interstitial N atom just below the stepped (211) surface of iridium, 9.6 N/nm² adlayer (7 per cell), weakest-bound atom placed in its most stable position 2.15 to 4.3 Å beneath the surface, all others adsorbed by rev-vdW-DF2 → vibrational frequency of N in the fixed host (lowest of three modes) 675 cm⁻¹, vibrational frequency of N in the fixed host (middle of three modes) 688 cm⁻¹, vibrational frequency of N in the fixed host (highest of three modes) 725 cm⁻¹
an extra N atom in amorphous Ta50Si20N30, in one cell, at the highest saddle of the easiest endless path, with nearby atoms Si 1.70, Si 1.78, Ta 2.11, Ta 2.19 Å away by r2SCAN (remark: a learned potential made the glass; no mode is imaginary here, as the unstable one also moves the host) → vibrational frequency of N in the fixed host (lowest of three modes) 190 cm⁻¹, vibrational frequency of N in the fixed host (middle of three modes) 549 cm⁻¹, vibrational frequency of N in the fixed host (highest of three modes) 873 cm⁻¹
an extra N atom in amorphous Ru70Ta30, in one cell, at the most stable site, with nearby atoms Ru 2.03, Ta 2.06, Ta 2.07, Ta 2.17, Ru 2.24 Å away by r2SCAN (remark: a learned potential made the glass) → vibrational frequency of N in the fixed host (lowest of three modes) 276 cm⁻¹, vibrational frequency of N in the fixed host (middle of three modes) 547 cm⁻¹, vibrational frequency of N in the fixed host (highest of three modes) 627 cm⁻¹
transition-state structure for N diffusing into Al<sub>3</sub>Ti(110) (Al termination), N coverage 10.0 nm⁻² (7 per cell), least strongly bound atom between its lowest-energy surface and subsurface (depth ≤ 2.15 Å) sites, others stay on the surface by rev-vdW-DF2 (remark: the layer reconstructs the surface, and other reconstructions may be lower; the highest saddle may be that of a move along the surface; the saddle leads to a state with a displaced host atom) → vibrational frequency of N in the fixed host (lower of two modes across the path) 262 cm⁻¹, vibrational frequency of N in the fixed host (higher of two modes across the path) 816 cm⁻¹